With r2SCAN+rVV10, we obtain for Sb on the Te site in sphalerite zinc telluride (remark: this charge state isn't settled) a distance from the Sb atom to its nearest neighbour, Zn (charge 0) of 2.53 Å and a displacement of the Sb atom from the lattice site (charge 0) of 0.08 Å.